RPBE//rev-vdW-DF2 gives an atomic N adlayer on Si-terminated hexagonal MoSi₂(10-11) (slab cell with a surface area of 1.07 nm²) (remark: not checked against measurements) an average formation energy per adsorbate with respect to N₂ gas, 0.9 adsorbates/nm² of -0.09 eV.
optB88-vdW//rev-vdW-DF2 predicts that an adlayer of MoCp on Mo(321) (slab cell with a surface area of 1.67 nm²) (remark: not checked against measurements) has a mean formation energy per adsorbate at 0.6 per nm², against Mo(s), CH₄(g) and H₂(g) of 3.76 eV, a mean formation energy per adsorbate at 1.2 per nm², against Mo(s), CH₄(g) and H₂(g) of 3.63 eV, a mean formation energy per adsorbate at 1.8 per nm², against Mo(s), CH₄(g) and H₂(g) of 3.67 eV, a mean formation energy per adsorbate at 2.4 per nm², against Mo(s), CH₄(g) and H₂(g) of 3.66 eV, a mean formation energy per adsorbate at 3.6 per nm², against Mo(s), CH₄(g) and H₂(g) of 4.15 eV and a mean formation energy per adsorbate at 4.2 per nm², against Mo(s), CH₄(g) and H₂(g) of 4.34 eV.
RPBE//rev-vdW-DF2 gives I-covered Rh(111) surface (atomic I adlayer) (slab cell with a surface area of 1.01 nm²) an average formation energy per adsorbate with respect to I2 gas, 1.0 adsorbates/nm² of -1.65 eV, an average formation energy per adsorbate with respect to I2 gas, 2.0 adsorbates/nm² of -1.62 eV, an average formation energy per adsorbate with respect to I2 gas, 3.0 adsorbates/nm² of -1.60 eV, an average formation energy per adsorbate with respect to I2 gas, 4.0 adsorbates/nm² of -1.57 eV, an average formation energy per adsorbate with respect to I2 gas, 5.0 adsorbates/nm² of -1.44 eV and an average formation energy per adsorbate with respect to I2 gas, 6.0 adsorbates/nm² of -1.27 eV.
RPBE//rev-vdW-DF2 predicts that the Me-amd/Ru(10-15) adlayer system (1.35 nm² cell, Me-amd: N,N'-dimethylacetamidinate) (remark: not checked against measurements; a forced packing, past saturation) has an adsorbate formation energy, averaged over all adsorbates at 4.4/nm², with respect to CH₄(g), NH₃(g) and H₂(g) of 6.24 eV and an adsorbate formation energy, averaged over all adsorbates at 5.2/nm², with respect to CH₄(g), NH₃(g) and H₂(g) of 7.14 eV.
optB88-vdW//rev-vdW-DF2 predicts that an adlayer of TiCp on Si/Ti-terminated C54-TiSi2(131) (axes a < b < c) (slab cell with a surface area of 1.11 nm²) (remark: not checked against measurements; at best metastable in rev-vdW-DF2) has a mean formation energy per adsorbate at 5.4 per nm², against Ti(s), CH₄(g) and H₂(g) of 4.52 eV.